HSE06 run on 4H-silicon carbide, B–Mg defect pair (B_{Si}–Mg_{Si}), 4H polytype, charge +1, spin 1, on the quasi-cubic site of Si and the quasi-cubic site of Si, about C1 symmetry, nucleus: C with 4 Si at 1.88 to 1.90 Å, 2.93 Å from the atom with the most spin finished: isotropic ¹³C hyperfine coupling a = 6.48 MHz, axial ¹³C hyperfine coupling b (A∥ = a + 2b) = 3.09 MHz, net spin on the atom (in its Voronoi cell) = 0.055 electrons, net s spin on the atom (in its PAW sphere) = 0.003 electrons, net p spin on the atom (in its PAW sphere) = 0.033 electrons
RPBE//rev-vdW-DF2 run on atomic H adsorbed on Si-terminated IrSi(011) (axes b < a < c) precovered with 8.9 Cl per nm², 1.57 nm² cell (remark: the same calculation in rev-vdW-DF2 missed its lab check on clean surfaces) finished: formation energy (against H2(g)) = -0.35 eV, change in adsorption energy from the clean surface (positive if weaker) = -0.12 eV